Q: What does DFT (LDA) give for Hf3Cr2C2N3 in I4mm?
A: The net moment is 0.51 μB/atom.

Q: What does DFT-r2SCAN give for AgFe₂GaTe₄ in C2?
A: The net moment is 0.95 μB/atom.

Task: estimate the DFT-PBEsol result for V2FeNi3 in P4/mmm.
Answer: net moment 0.51 μB/atom

Task: estimate the HSE12s result for PdNi₁₂Ag₃ in P4/mmm (remark: doubtful: the cells may be in different spin or electronic states, so their differences needn't come from the stated change).
Answer: net moment 0.72 μB/atom

Task: estimate the DFT-PBEsol result for Co₆PtNi in C2/m (+1.2% uniaxial strain parallel to [100]).
Answer: net moment 1.39 μB/atom

Q: What does TASK give for RbLiRhF6 in P312?
A: The net moment is 0.11 μB/atom.

Q: What does DFT-HSE06 give for Mn₄SnSe₈ in R3̄m (alternating spin-up and spin-down (101̄0) planes)?
A: The net moment is 0.08 μB/atom.

Task: estimate the DFT-PBEsol result for LiNi₅ in Cmmm.
Answer: net moment 0.42 μB/atom

Q: What does DFT-PBEsol give for BaVMnP₂ in C2?
A: The net moment is 0.36 μB/atom.

Task: estimate the N12 result for Fe2PdNi5 in Pbam (-0.5% biaxial strain in the (001) plane).
Answer: net moment 1.11 μB/atom

Task: estimate the DFT-r2SCAN result for CoCu₈ in I4/mmm.
Answer: net moment 0.20 μB/atom

Q: What does DFT-HSE06 give for CrCoPt₂ in P4/mmm (biaxial ε_∥ = +1.5%, (001) plane) (remark: doubtful: the cells may be in different spin or electronic states, so their differences needn't come from the stated change)?
A: The net moment is 1.48 μB/atom.

Task: estimate the SOGGA result for SmSeF in R-3m.
Answer: net moment 1.67 μB/atom

Task: estimate the DFT (LDA) result for CoNi₂Pd in P4/mmm (biaxial ε_∥ = +2%, (001) plane).
Answer: net moment 0.81 μB/atom

Q: What does DFT-HSE06 give for AgNiI₄ in C2 ([010]–[100] shear strain: +3%)?
A: The net moment is 0.00 μB/atom.

Q: What does DFT-PBEsol give for a freestanding sheet of PuCl₃?
A: The net moment is 1.25 μB/atom.